First-principles data

La2Hf2O7 (Cmc21, #36)
functional: r²SCAN
conduction-band effective mass: 1.90 mₑ

Na4Ra3Sb4 (Immm, #71), Mössbauer signal from 121Sb nuclei
functional: r2SCAN+rVV10
⟨δ⟩ relative to InSb: 0.94 mm/s